Calculated properties

HSE06 gives interstitial Fe in cristobalite-like GeSe2 [I-42d] (remark: this charge state isn't settled) a d_min(Fe–Se), q = +2 of 2.52 Å, a d_min(Fe–Se), q = +1 of 2.47 Å, a d_min(Fe–Se), q = 0 of 2.43 Å and a d_min(Fe–Se), q = -2 of 2.41 Å.